Crystal & Space group & System & Functional & Result \\
\hline
Zr-Os-Sn compound ZrOsSn & P-62m & - & HISS & density of states N(E) averaged over approximately E_F ± 0.2 eV 0.249 states/eV per atom \\
Be3MgTe4 & P-43m & - & PET-OMAD-S (machine-learned potential) & lowest zone-center optical phonon frequency (negative if imaginary) 78.26 cm⁻¹ \\
Cs2YbCl4 & I4/mmm & - & hybrid DFT (HSE06) & volume 37.1 Å^3/atom \\
BeSiB & F-43m & lattice parameters set to BeAlB values & DFT-PBEsol & density of states N(E) averaged over approximately E_F ± 0.2 eV 0.363 states/eV per atom; mean carrier speed at the Fermi energy 9.686 10⁵ m/s; unscreened plasma energy averaged over polarisation directions 9.841 eV; ρ_0λ averaged over transport directions 5.363 10⁻¹⁶ Ω m² \\